DFT results

| Compound | Symmetry | System | Method | Computed smallest valence-to-conduction band gap at the same k-point [eV] |
|---|---|---|---|---|
| orthorhombic Al₃BAs₄ | Pmm2 | on the lattice of Al3BP4 | SCAN | 0.889 |